Crystal	Symmetry	Functional	Effective mass of electrons [m₀]
tetragonal CsRbCa2As2	P4mm	r2SCAN meta-GGA	0.25
Cs3RbCu2AsP	Pm	DFT (PBEsol)	0.41
Sr3PBr3	Pm-3m	SG4	0.39
Ge5SiN8	R-3m	M11-L	0.40